Calculated properties

r2SCAN+rVV10 gives a tetragonal TiAl3(001)/fcc Ni(100) stack a work per unit area to separate the interface into two free surfaces of 4.91 J/m², a shortest interfacial contact distance of 2.32 angstrom and a ΔΦ (TiAl3 relative to Ni) of -0.77 eV. r2SCAN+rVV10 gives Fm-3m Co2FeAl(110) on P21/m Bi2In4S9(001) (remark: this method failed a lab check: work of separation) a work per unit area to separate the interface into two free surfaces of 2.05 J/m². r2SCAN+rVV10 gives a cubic LaMg(110)/antifluorite Rh2P(110) stack a work per unit area to separate the interface into two free surfaces of 3.64 J/m², a shortest interfacial contact distance of 2.83 angstrom and a ΔΦ (LaMg relative to Rh2P) of -1.51 eV. r2SCAN+rVV10 predicts that Pm-3m TiIr3(100) on I4/mmm Mn2Au(001) has a work per unit area to separate the interface into two free surfaces of 4.19 J/m², a shortest interfacial contact distance of 2.40 angstrom and a ΔΦ (TiIr3 relative to Mn2Au) of 1.14 eV. r2SCAN+rVV10 gives Fd-3m YNi2(110) on Pnma Sb2Se3(100) (remark: this method failed a lab check: work of separation) a work per unit area to separate the interface into two free surfaces of 2.55 J/m². r2SCAN+rVV10 predicts that a cubic ZrO2(111)/hexagonal GaS(0001) stack has a work per unit area to separate the interface into two free surfaces of 0.46 J/m², a shortest interfacial contact distance of 3.20 angstrom and an interface dipole of 0.70 eV. r2SCAN+rVV10 predicts that a hexagonal TaB2(10-11)/hexagonal Li3P(10-10) stack (remark: this method failed a lab check: work of separation) has a work per unit area to separate the interface into two free surfaces of 1.22 J/m². r2SCAN+rVV10 gives a hexagonal ZrB2(10-11)/trigonal MgAl2C2(0001) stack (remark: this method failed a lab check: work of separation) a work per unit area to separate the interface into two free surfaces of 1.91 J/m². r2SCAN+rVV10 gives an orthorhombic MgTi2O5(110)/monoclinic ScTaO4(010) stack a work per unit area to separate the interface into two free surfaces of 1.41 J/m², a shortest interfacial contact distance of 2.01 angstrom and an interface dipole of 0.04 eV. r2SCAN+rVV10 gives a TiSi2(111) (Fddd)/tetragonal AlInP2(100) [zincblende (110)] stack (remark: this method failed a lab check: work of separation) a work per unit area to separate the interface into two free surfaces of 1.23 J/m². r2SCAN+rVV10 gives a hexagonal Ru(0001)/tetragonal ZnSnAs2(110) stack (remark: this method failed a lab check: work of separation) a work per unit area to separate the interface into two free surfaces of 2.73 J/m². r2SCAN+rVV10 gives a L12 ThRh3(111)/cubic Mg2Ge(111) stack (remark: this method failed a lab check: work of separation) a work per unit area to separate the interface into two free surfaces of 2.06 J/m². r2SCAN+rVV10 gives P4/mmm MnPt(101) on Pnnm OsAs2(010) (remark: this method failed a lab check: work of separation) a work per unit area to separate the interface into two free surfaces of 2.24 J/m². r2SCAN+rVV10 predicts that a tetragonal Zr2Ni(110)/monoclinic La2Si2O7(001) stack (remark: this method failed a lab check: work of separation) has a work per unit area to separate the interface into two free surfaces of 1.96 J/m². r2SCAN+rVV10 gives the Ti-terminated 312 MAX-structured Ti3AlC2(0001)–La(111) interface a reversible work per unit area to separate the interface into two free surfaces of 2.74 J/m², a metal–substrate work of adhesion W_a (not exceeding 2σ_metal) of 1.70 J/m², an equilibrium contact angle of 0 degrees and a metal–substrate distance of 2.95 angstrom. r2SCAN+rVV10 gives R-3m CuRhO2(01-12) on Pbam PbZrO3(001) a work per unit area to separate the interface into two free surfaces of 1.91 J/m², a shortest interfacial contact distance of 2.09 angstrom and an interface dipole of 1.03 eV.